Calculations on a neutral magnesium vacancy (14-fold site) in SnAg5Mg6 (space group #12) (24-site supercell, all Δμ = 0 relative to the elemental phases) with PBEsol yield an E_form of 1.24 eV.